Simulation summary

1. Ti at the Σ5 (001) twist grain boundary in bcc Mo, solute coverage of one atom per 0.99 nm²: PBEsol (remark: the same calculation in r2SCAN missed its lab check) segregation energy from a substitutional site in bulk Mo (negative if bound) (most stable site) 0.18 eV
2. Al at the Mo/TiN coincidence phase boundary, (110) plane of Mo against the N-terminated (111) plane of TiN, substitution at the most open Mo site, coverage one solute per 0.98 nm², 14 and 13 surface cells matched, relative rotation 0.8°, TiN strained 0.2% and -2.7%: r2SCAN (remark: not checked against measurements; an idealized interface, with no sites tried inside the TiN) segregation energy from a substitutional site in bulk Mo (negative if bound) -0.06 eV